First-principles data

| compound | space group | system | functional | first inflection point of the S K-edge with a full core hole [eV] | full-core-hole first-peak position in S 1s XAS [eV] | σ_abs at the first S K-edge XAS peak (FCH) [Mb] | S K-edge XANES main peak position with a full core hole [eV] |
|---|---|---|---|---|---|---|---|
| AgZn₂InS₄ | I-42m | element: S, hole: whole | r2SCAN, with a whole hole | 2471.1 | 2474.1 | 0.149 | 2474.1 |
| Ga₅As₃S₃ | Pmm2 | element: S, hole: whole | r2SCAN, with a whole hole | 2471.2 | 2471.8 | 0.164 | 2471.8 |
| Ga5N3S3 | Pmm2 | element: S, hole: whole | r2SCAN, with a whole hole | 2471.5 | 2472.4 | 0.153 | 2472.4 |
| HgAl2S4 | I-4 | element: S, hole: whole | r2SCAN, with a whole hole | 2470.8 | 2473.0 | 0.158 | 2473.0 |
| wurtzite-stannite Cu₂MgSiS₄ | - | element: S, hole: whole | r2SCAN, with a whole hole | 2471.9 | 2475.4 | 0.148 | 2475.4 |